Computed values

1. GdH3O3 [P63/m], neutral O vacancy, 28-atom cell, from the pure elements: DFT-PBE defect formation energy 3.83 eV